First-principles data

According to DFT-r2SCAN, a neutral O vacancy (next to 1 Sb and 2 V) in SbVO4 (I41md) (24-atom cell, from the pure elements) has a formation energy E_f of 4.02 eV.

According to DFT-PBEsol, a neutral Ir-on-Sn antisite (4-fold site) in Sr2Ir4ZnSn3 (P-4m2) (30-atom cell) has a density of states N(E) averaged over approximately EF ± 0.4 eV of 0.497 states/eV per atom.

At the DFT-HSE06 level, SnPb2SSe2 (P-3m1) shows a calculated smallest valence-to-conduction band gap at the same k-point of 0.415 eV.

At the DFT-PBEsol level, AuPdLaCa (F-43m) shows an elastic stiffness constant C44 of 23.79 GPa, a Voigt-Reuss-Hill Poisson ratio ν_VRH of 0.350, an aggregate compressional wave velocity VP of 3.468 km s⁻¹, a transverse sound velocity vt of the polycrystalline aggregate of 1.667 km s⁻¹ and a Debye temperature ΘD from the average sound velocity of 195.1 K.